EAM (force field) run on Fe7Co5PtNi in P4mm (remark: doubtful: it relaxed to a cell whose proportions differ from the given one's by over 8%) finished: K_0 = 188 GPa
r2SCAN+rVV10 run on HfMoS2Te2 in P-6m2 finished: K_0 = 41 GPa
MEAM (force field) run on MnCo7 in P-6m2 finished: K_0 = 193 GPa
MACE-MPA-0 (machine-learned potential) run on AuInO2 in R-3m finished: K_0 = 108 GPa
MACE-MPA-0 (machine-learned potential) run on CeRuSbO in P4/nmm finished: K_0 = 100 GPa
DFT (PBEsol) run on NbVInC in P-3m1 finished: K_0 = 164 GPa
GFN1-xTB (tight binding) run on TiSe2 in Pa-3 finished: K_0 = 76 GPa
HSE06 hybrid DFT run on HfCuSi2 in P4/nmm finished: K_0 = 141 GPa
r2SCAN meta-GGA run on Y2CrRu2 in Immm finished: K_0 = 129 GPa
DFT-LDA run on pyrite-type PbO2 finished: K_0 = 153 GPa; vs observed: PbO2 (P42/mnm): bulk modulus = 170 GPa
SevenNet-0 (machine-learned potential) run on CrRu2ZnN in P4/mmm finished: K_0 = 291 GPa
DFT-LDA run on Ca2SF2 in P-3m1 finished: K_0 = 82 GPa